Within DFT (PBEsol), ordered AlP₀.₄As₀.₆ [C2] is found to have a bulk elastic modulus of 78 GPa.

Within MACE-MPA-0 (machine-learned potential), GePb₃ [I-42d] is found to have a bulk elastic modulus of 29 GPa.